First-principles data

crystal  system  theory  remark  result
amorphous indium gallium oxide with an atomic In:Ga ratio of 1:1  O atom (bonded to 2 In and 1 Ga; 3.20 Å from the defect) at an O vacancy (charge 0; the missing O was bonded to 3 In and 1 Ga; nearest metals In at 1.6 Å, In at 2.0 Å, Ga at 2.4 Å, In at 2.4 Å and In at 3.7 Å)  r2SCAN meta-GGA  such values missed their lab check; a learned potential made the glass  ¹⁷O quadrupole coupling constant (C_Q) 4.43 MHz; electric field gradient asymmetry parameter 0.75
bare AlN(10-10)  C atom (bonded to 2 H, N and C; C-N 1.51 Å, C-C 1.52 Å) of intact adsorbed Hf(NEtMe)4, coverage 0.59 per nm²  r2SCAN+rVV10  partly dissociated, with a bond stretched by over 18%; at best metastable, as a reacted form is lower  shortest C–H bond length 1.09 Å; maximum C–H bond length 1.10 Å; perpendicular height above the outermost heavy atom of the adsorbate-free substrate 2.8 Å
H loss from cyclo[CH2CH2CH2CH2CH2]* to the surface, giving cyclo[CH2CH2CH2CH2CH]* + H*, on Pt(111)  -  RPBE//rev-vdW-DF2  the reactant is unbound in this method, so this means little  intrinsic activation energy of the surface step, from the adsorbed reactant 0.86 eV
Ti substituting for Hf in amorphous HfO2 sandwiched between Ru(0001) electrodes  2.8 Å from the outermost atomic plane of the electrode at interface 1, coordinated by 5 O and 3 Ru, 10.5×10¹³ cm⁻²  HSE06 hybrid DFT  one site in one model; run without spin  defect-to-electrode electron transfer (Bader charge analysis) -0.08; Bader charge on Ti 2.14 e
In–O bond cleavage in InCl2(H2O)-OIn(OH)2(H2O) (a cluster model of In2O3) by HF2⁻ in aqueous solution  3 extra explicit H2O, [etchant] = 1 M, incoming ligand coordinates to the metal first  PBE0-D3(BJ)/SMD//B3LYP-D4  this method missed its lab check; the metal has fewer neighbors than in many solids, so may react far more easily than its film; the metal may hold too few waters; ωB97M-V's barriers on metals are below measured ones; forms with a further bridge, which can be much lower, were left out  free energy of activation ΔG_act (25 °C, max. rise from reactants or any prior minimum) 43.9 kJ mol⁻¹; per-bond log10 TST rate (rate in s⁻¹) for 1 M etchant at T = 25 °C 5.1
single chromium atom on the ruthenium (0001) surface covered by a full monolayer of hydrogen at fcc hollow sites  -  transition-state theory on rev-vdW-DF2 with r2SCAN+rVV10's prefactor  the same calculation in r2SCAN+rVV10 missed its lab check on barriers  rate constant k_hop(25 °C) per path, easiest direction 1.2e+08 s⁻¹; rate constant k_hop(100 °C) per path, easiest direction 9.3e+08 s⁻¹; rate constant k_hop(250 °C) per path, easiest direction 9.4e+09 s⁻¹; rate constant k_hop(400 °C) per path, easiest direction 3.4e+10 s⁻¹
Mg replacing Si at the (113) twin boundary of C54-type TiSi2  solute coverage 1.4 nm⁻², axes a < b < c  LAK + Landauer transport  the same calculation in r2SCAN missed its lab check on pure metals' clean boundaries; may not be converged  impurity-induced excess boundary resistance (resistance × area) 0.15 fΩ m²; area-normalized resistance 1.81 fΩ m²; average electron reflection coefficient 52.2 %; Landauer conductance per unit area 0.2890 ×10¹⁵ S/m²
Mn ad-cluster of 2 atoms on Mo(110)  most stable configuration found, no reaction with the surface  DFT (PBEsol)  the same calculation in r2SCAN+rVV10 missed its lab check  energy per atom to break the cluster up completely into isolated adatoms on the surface 0.19 eV; adatom detachment energy (one atom, final state an isolated adatom) 0.37 eV; binding energy per atom relative to free atoms (positive = bound) 3.89 eV
OH-terminated α-cristobalite SiO2(101) with 4.9 single Si-OH groups per nm²  band of the symmetric Hf-O stretch of O bonded to two Hf (mixed with the symmetric Hf-O stretch of OH bonded to two Hf; one mode per cell) at the reacting site after the step Hf-O-H* + HfCl4 → Hf-O-HfCl3* + HCl (earlier: HfCl4 binds at O-H and loses Cl as HCl, then H2O replaces the grafted group's Cl with OH, releasing HCl (three times)), slab model with a cell area of 1.6 nm²  DFT (PBEsol)  not checked against measurements; the product may have lower forms; less sure, as it couples to atoms that were held; rough, from few k-points  in-plane IR intensity per cell (x + y) 48 km/mol
near-interface Si dangling bond with three C back-bonds at SiO2/4H-SiC(11-20)  0.8 Å into the 4H-SiC from interface 1, total charge 0, reaction: Si-H + HF → Si-F + H2  r2SCAN+rVV10  one path at one site in one model; not checked against measurements  IS energy vs. isolated neutral passivated site + HF(g) -0.41 eV; E(TS) w.r.t. isolated passivated site (q = 0) + gas-phase HF 1.54 eV; final-state energy E_FS measured from the neutral passivated site and gas-phase HF at infinite separation 0.13 eV; reaction energy at infinite separation of reactants and products -1.30 eV
clean m-HfO2(001)  surface Hf atom (bonded to 4 O, and to N of the adsorbate; 0.6 Å below the adsorbate-free surface's top heavy atom) beside intact adsorbed SiMe3(NMe2), surface concentration Γ = 0.95 nm⁻²  HSE06 ΔSCF on r2SCAN+rVV10 geometries  its lab check passed, but had no case like this; the surface is metastable, as it has a lower form; a bond of the surface opens; less sure for a transition metal in a compound  Hf 4f7/2 binding energy shift relative to the substrate peak 0.06 eV
the reaction SiH3CH3* → SiH2CH3* + H* on Si-terminated CoSi2(111) precovered with 1.3 iPr-amd per nm²  1.49 nm² cell, iPr-amd: N,N'-diisopropylacetamidinate  optB88-vdW//rev-vdW-DF2  the same calculation in rev-vdW-DF2 missed its lab check on clean surfaces' barriers; the clean surface's cell may differ in width; it binds differently on the clean surface  ΔE_TS relative to the clean surface (gas-phase reference for both) 0.30 eV